Simulation summary

(111)-oriented Ag$_2$HgS$_3$SiTe surface in Cm, No. 8
functional: r²SCAN+rVV10
surface energy: 0.41 J/m²

(30-1)-oriented NRh$_2$Y$_4$Zr surface in C2/c, No. 15
functional: PBEsol
surface energy: 1.39 J/m²

AlN (aluminum nitride) in Pmn2$_1$, No. 31, (001) face
functional: r2SCAN
remark: may be polar
surface energy: 2.69 J/m²

(10-11)-oriented AlNZr$_2$ MAX phase surface
functional: r2SCAN
surface energy: 1.74 J/m²

Na2LiMnF5 in Ima2, (011) surface
functional: r²SCAN+U
surface energy: 0.54 J/m²

(31-1)-oriented AsCs$_2$RbTe$_3$ surface in C2/c, No. 15
functional: r²SCAN+rVV10
surface energy: 0.25 J/m²

(100)-oriented half-Heusler AuMgSn surface
functional: r2SCAN
surface energy: 0.99 J/m²

(10-2)-oriented As$_5$Pd$_4$Pt$_{16}$Se$_{11}$ surface in P1, No. 1
functional: r2SCAN
surface energy: 0.79 J/m²

(20-1)-oriented FeMnSi$_2$ surface in P2$_1$, No. 4
functional: r2SCAN
surface energy: 1.87 J/m²

Mo10Re3Al in P4/mmm, (111) surface
functional: r2SCAN
surface energy: 3.02 J/m²

(0001)-oriented Ba$_4$InPt$_{11}$ surface in R-3m, No. 166
functional: r2SCAN
surface energy: 0.76 J/m²

(110)-oriented ullmannite-type IrSSb surface
functional: r²SCAN+rVV10
surface energy: 1.89 J/m²

(101)-oriented GeP$_2$TeZn$_2$ surface in I-4m2, No. 119
functional: r²SCAN+rVV10
remark: may be polar
surface energy: 0.77 J/m²

Tl2WO3(TeO3) in P213, (210) surface
functional: r2SCAN
surface energy: 0.30 J/m²

(001)-oriented CdCu$_2$GeS$_3$Se surface in Cm, No. 8
functional: r2SCAN
surface energy: 0.36 J/m²

ZnSi5As2 in P-4m2, (001) surface
functional: r2SCAN
remark: may be polar
surface energy: 1.54 J/m²